DFT results

At the DFT-r2SCAN level, tetragonal V8Co (I4/mmm) shows a net magnetization of 0.1 μB per atom.

According to r2SCAN+rVV10, the (430) facet of dimorphite (tetraarsenic trisulfide) has a specific surface energy of 0.2 J/m2.

At the DFT-r2SCAN level, the (131) orthorhombic Ti3SbN surface (Cmcm) shows a specific surface energy of 1.4 J/m2.

At the r2SCAN with independent particles and HSE06's gap, where absorption reaches 1 per μm level, orthorhombic barium zinc oxysulfide (Cmcm) (gap: HSE06, wavelength: 589, thickness: 500) (remark: by direct transitions alone, 0.63 eV above the indirect gap) shows an optical absorption edge taken at α = 1 μm⁻¹ of 4.04 eV.

At the the RPA on the spins' coupling (on r2SCAN+U's orbitals) level, monoclinic CrBrCl2 (C2/m) (remark: too small to rank the orders) shows a RPA energy difference ΔE = E(AFM) − E(FM) of 0.0 meV per magnetic atom.

According to DFT-r2SCAN, hexagonal Y3Sc2Sb3 (P6_3/mcm) has a net magnetization of 0.2 μB per atom.

According to DFT-r2SCAN, monoclinic CaW3O9 (P2_1/m) has an E_form of -2.5 eV per atom.

According to DFT-r2SCAN, monoclinic Ta2TeS2 (P2_1/m) has an atomic volume of 21 Å3/atom.

According to DFT-r2SCAN, TlFe(BO3)2 (R-3) has a net magnetization of 0.0 μB per atom.

According to G0W0@r2SCAN, trigonal NaGeSbTe3 (P3m1) has an offset of the lowest direct bandgap above the fundamental bandgap in one-shot GW before excitonic corrections of 0.16 eV.

At the r2SCAN+U level, rhombohedral NiPtF6 (R-3) shows a bulk modulus K of 49 GPa.

According to rev-vdW-DF2, orthorhombic silicon monoselenide (Cmc2_1) has an E_form of -0.3 eV per atom.

According to HSE06+D3, (SOF3)(PF6) (Pnma) has a computed energy band gap of 7.4 eV.

At the DFT-HSE06 level, Fe2(SeO3)3 (P63/m) shows a computed energy band gap of 3.6 eV.

At the DFT-r2SCAN level, the (01-2) triclinic MnFe4Ga surface (P-1) shows a specific surface energy of 2.1 J/m2.

According to r2SCAN+rVV10, monoclinic Ag2CdSiTe3Se (Cm) has a bulk modulus K of 47 GPa.

According to derived from G0W0@HSE06, orthorhombic Ba4InSbO8 (Cmmm) has an Eg(G0W0) − Eg(HSE06) of 0.84 eV.

According to DFT-HSE06, tetragonal Ag2GaBSe4 (I-4) has a computed smallest direct gap of 1.99 eV.

At the DFT-r2SCAN level, triclinic KTi12Se16 (P-1) shows a bulk modulus K of 53 GPa.

According to r2SCAN+rVV10, rhombohedral CdInAsS (R3m) has a computed energy band gap of 0.5 eV.

At the DFT-r2SCAN level, the (110) surface of IrIn2 (Fm-3m) shows an electron work function of 4.2 eV.

At the AFQMC on cohesion (with the RPA's size correction) level, hexagonal KBaP (P-62m) shows an AFQMC atomization energy per atom of 2.86 eV per atom and a proportion of the cohesion energy arising from correlation effects of 48 %.

According to DFT-r2SCAN, monoclinic Ni3Zn22 (C2/m) has an E_form of -0.1 eV per atom.

At the r2SCAN+rVV10 level, orthorhombic MgCd3Te4 (Amm2) shows an atomic volume of 34 Å3/atom.